Simulation summary

the decomposition of SiH3Cl* to SiH3* + Cl* over silicon-terminated tetragonal MoSi2(112) with preadsorbed fluorine (16.9 atoms/nm²) (slab area 1.24 × 10⁻¹⁴ cm² per cell) was studied in harmonic transition-state theory on rev-vdW-DF2 (remark: this method missed its lab check on clean surfaces' barriers; the layer has a lower arrangement that the search missed; the surface itself rearranges; may include a further rebuilding of the surface), where its log10(sr) at 300 °C, with sr the reactive sticking coefficient without blocking by the layer equals -26.7.

AlH(CH3)2* dissociation to Al(CH3)2* + H* on the (110) face of Al-terminated Al3Ti carrying 3.6 CH3CH(CH3)O per nm² (slab area 1.4 × 10⁻¹⁴ cm² per cell) was studied in harmonic transition-state theory on optB88-vdW//rev-vdW-DF2 (remark: the same calculation in rev-vdW-DF2 missed its lab check on clean surfaces' barriers; the layer rearranges into a higher form than its reference, and a lower one may exist; the barrier may be too low, as DFT didn't follow the whole path), where its log10(sr) at 300 °C, with sr the reactive sticking coefficient without blocking by the layer equals -4.9.

Within harmonic transition-state theory on RPBE//rev-vdW-DF2, MoOCl4(a) → MoCl4(a) + O(a) on the Mo(321) surface with a preadsorbed silicon density of 5.4 atoms/nm² (slab area 1.11 × 10⁻¹⁴ cm² per cell) (remark: the barrier may be too high, as the path starts above the reactants' lowest state; may be too fast, as any rise to the separated fragments isn't counted; further bonds break past the saddle) is found to have a common logarithm of the reaction probability per molecule striking the surface from the gas at 300 °C of 0.0.

Within harmonic transition-state theory on rev-vdW-DF2, the reaction NiCl2* → NiCl* + Cl* on Ni-terminated δ-Ni2Si(100) (axes b < a < c) precovered with 5.7 Cl per nm² (slab area 1.05 × 10⁻¹⁴ cm² per cell) (remark: this method missed its lab check on clean surfaces' barriers; the saddle has no imaginary mode on a rigid slab) is found to have a log10(sr) at 300 °C, with sr the reactive sticking coefficient without blocking by the layer of 0.0.

Within harmonic transition-state theory on rev-vdW-DF2, the loss of one O atom from adsorbed RuOF4 to the Ru(0001) surface, leaving RuF4* and O*, at a C2H5 precoverage of 4.9 per nm² (slab area 1.02 × 10⁻¹⁴ cm² per cell) (remark: this method missed its lab check on clean surfaces' barriers; the layer has a lower arrangement that the search missed; the saddle has no imaginary mode on a rigid slab; the search may have missed a lower arrangement of the layer; any barrier to entering the layer is left out; may be too fast, as any rise to the separated fragments isn't counted) is found to have a log10(sr) at 300 °C, with sr the reactive sticking coefficient without blocking by the layer of 0.0.

the reaction Ti(CH3)2Cp2* → Ti(CH2)(CH3)Cp2* + H* on Si-terminated C54-TiSi2(111) precovered with 8.8 Cl per nm² (1.82 nm² cell) was studied in harmonic transition-state theory on RPBE//rev-vdW-DF2 (remark: the barrier may be far too high, as the path may not begin at the reactant's lowest pose; the surface itself rearranges; counts from the reactant's rearranged layer; the top may be too high, as its layer is in a higher form than the reactant's; may include a further rebuilding of the surface; only an estimate, as no saddle converged; may be too fast, as any rise to the separated fragments isn't counted), where its log10(sr) at 300 °C, with sr the reactive sticking coefficient without blocking by the layer equals -38.9.

Within harmonic transition-state theory on rev-vdW-DF2, the reaction Si2Cl6* → 2 SiCl3* on Si-terminated PtSi(011) (axes b < a < c) precovered with 5.7 Cl per nm² (slab area 1.58 × 10⁻¹⁴ cm² per cell) (remark: this method missed its lab check on clean surfaces' barriers; the layer rearranges into a higher form than its reference, and a lower one may exist; a lower path, on which other bonds change too, may exist; may be too fast, as any rise to the separated fragments isn't counted) is found to have a log10(sr) at 300 °C, with sr the reactive sticking coefficient without blocking by the layer of -35.1.

the loss of one H atom from adsorbed CH3OH to the Ir(211) surface, leaving CH3O* and H*, at a CH2CHCH2 precoverage of 1.8 per nm² (slab area 1.09 × 10⁻¹⁴ cm² per cell) was studied in harmonic transition-state theory on optB88-vdW//rev-vdW-DF2 (remark: the same calculation in rev-vdW-DF2 missed its lab check on clean surfaces' barriers; any barrier to entering the layer is left out), where its log10(sr) at 300 °C, with sr the reactive sticking coefficient without blocking by the layer equals -0.2.

the reaction Si2H6* → SiH3SiH2* + H* on Ni/Si-terminated NiSi(111) precovered with 1.3 iPr-amd per nm² (1.54 nm² cell, iPr-amd: N,N'-diisopropylacetamidinate) was studied in harmonic transition-state theory on optB88-vdW//rev-vdW-DF2 (remark: the same calculation in rev-vdW-DF2 missed its lab check on clean surfaces' barriers; the layer rearranges into a higher form than its reference, and a lower one may exist; the barrier may be far too high, as the top wasn't joined to the reactant; any barrier to entering the layer is left out; no saddle, as the path falls straight to the products), where its log10(sr) at 300 °C, with sr the reactive sticking coefficient without blocking by the layer equals -2.0.

the elementary step Rh(acac)3* → Rh(CH3C(O)CHC(CH2)O)(acac)2* + H* on Rh(111) with 11.4 Al nm⁻² preadsorbed (1.57 nm² cell, acac: acetylacetonate) was studied in harmonic transition-state theory on RPBE//rev-vdW-DF2 (remark: the layer has a lower arrangement that the search missed; the surface itself rearranges; the search may have missed a lower arrangement of the layer; may be too fast, as any rise to the separated fragments isn't counted), where its common logarithm of the reaction probability per molecule striking the surface from the gas at 300 °C equals -13.9.

Within harmonic transition-state theory on RPBE//rev-vdW-DF2, the reaction Co(acac)3* → Co(CH3C(O)CHC(CH2)O)(acac)2* + H* on Si-terminated CoSi2(111) precovered with 16.1 Si per nm² (1.49 nm² cell, acac: acetylacetonate) (remark: may be too fast, as any rise to the separated fragments isn't counted) is found to have a common logarithm of the reaction probability per molecule striking the surface from the gas at 300 °C of -37.4.

the reaction SiH3Cl* → SiH2Cl* + H* on Si-terminated NiSi2(111) precovered with 5.2 CH2CHCH2 per nm² (1.15 nm² cell) was studied in harmonic transition-state theory on rev-vdW-DF2 (remark: this method missed its lab check on clean surfaces' barriers; the layer has a lower arrangement that the search missed; the surface itself rearranges; the layer rearranges into a higher form than its reference, and a lower one may exist; the search may have missed a lower arrangement of the layer), where its log10(sr) at 300 °C, with sr the reactive sticking coefficient without blocking by the layer equals -13.0.

the reaction RuCl2(CO)3* → RuCl2(CO)2* + CO* on Ru/Si-terminated CsCl-type RuSi(110) precovered with 14.4 Si per nm² (0.97 nm² cell) was studied in harmonic transition-state theory on RPBE//rev-vdW-DF2 (remark: the barrier may be too high, as the path starts above the reactants' lowest state; only an estimate, as no saddle converged; may be too fast, as any rise to the separated fragments isn't counted), where its common logarithm of the reaction probability per molecule striking the surface from the gas at 300 °C equals -8.0.

the reaction Cu(P(CH3)3)(acac)* → Cu(CH3C(O)CHC(CH2)O)(P(CH3)3)* + H* on Al-terminated θ-CuAl2(001) precovered with 2.7 CH3CH(CH2)CH3 per nm² (1.83 nm² cell, acac: acetylacetonate) was studied in harmonic transition-state theory on RPBE//rev-vdW-DF2 (remark: the surface itself rearranges; the layer rearranges into a higher form than its reference, and a lower one may exist; the search may have missed a lower arrangement of the layer; may be too fast, as any rise to the separated fragments isn't counted), where its log10(sr) at 300 °C, with sr the reactive sticking coefficient without blocking by the layer equals -22.0.

Within harmonic transition-state theory on RPBE//rev-vdW-DF2, the reaction CO* → C* + O* on Si-terminated TaSi2(10-12) precovered with 5.9 O per nm² (slab area 1.53 × 10⁻¹⁴ cm² per cell) (remark: the barrier may be too high, as the path starts above the reactants' lowest state; the surface itself rearranges; any barrier to entering the layer is left out) is found to have a log10(sr) at 300 °C, with sr the reactive sticking coefficient without blocking by the layer of -8.4.

the reaction Si2H6* → SiH3SiH2* + H* on Si-terminated Mo3Si(110) precovered with 3.0 CO per nm² (1.35 nm² cell) was studied in harmonic transition-state theory on optB88-vdW//rev-vdW-DF2 (remark: the same calculation in rev-vdW-DF2 missed its lab check on clean surfaces' barriers; the saddle has no imaginary mode on a rigid slab), where its log10(sr) at 300 °C, with sr the reactive sticking coefficient without blocking by the layer equals 0.0.